Calculated properties

PbCl2-type stannous chloride, started as Pnma
functional: HSE06@PBE
calculated VBM–CBM gap: 3.87 eV
lab value: band gap = 3.9 eV

Mg2RuH6 (Fm-3m)
functional: PET-OMat-S (machine-learned potential)
atomic volume: 8.1 Å^3/atom

Ta6WSi (Pm-3)
functional: PBEsol
formation energy from the elements: -0.16 eV/atom

LaScAl2O6 (P4/mmm)
functional: SevenNet-0 (machine-learned potential)
formation energy from the elements: -3.11 eV/atom